Computed values

* IGZO (ZnInGaO4) (space group R3m), H incorporated on the O sublattice (H_O), direction-averaged, ordered crystal model, O site in a 1 Ga/3 Zn coordination shell, defect charge q = +1, N_def = 1×10^20 cm^-3, phonon-electron scattering omitted: r2SCAN + T-matrix and Boltzmann transport (remark: this method missed its lab check on dopants that give free carriers; the defect's scattering is probably a little low; the real, disordered material conducts heat much less well) lattice contribution to the thermal conductivity at 200 K 33.3 W m-1 K-1, lattice contribution to the thermal conductivity at 400 K 14.8 W m-1 K-1, lattice contribution to the thermal conductivity at 600 K 9.75 W m-1 K-1